Computed values

* Si₃H₈* → SiH₃SiH₂SiH₂* + H* on W-precovered, Si-terminated tetragonal WSi₂(112) (18.5 W/nm²), 1.24 nm² cell: harmonic transition-state theory on r²SCAN+rVV10//rev-vdW-DF2 (remark: the same calculation in rev-vdW-DF2 missed its lab check on clean surfaces' barriers; an adsorbate has partly split; an adsorbed state may be short-lived; the layer is metastable; no saddle, as the path falls straight to the products; may be too fast, as any rise to the separated fragments isn't counted; a reactant or product has no intact minimum; further bonds break past the saddle) log10 of the reverse rate constant in s⁻¹ at 300 °C, per site at unit coverages 11.3
* iridium monosilicide (space group #62), Zr atom occupying an Ir lattice site (ZrIr), rich limits set by the pure elements or spontaneous vacancies, ignoring other compounds: r²SCAN (remark: not checked against measurements; may not be converged with the cell's size) Zr impurity formation energy in the Ir-rich limit, referenced to bulk Zr 0.54 eV, Zr impurity formation energy in the Si-rich limit, referenced to bulk Zr -0.93 eV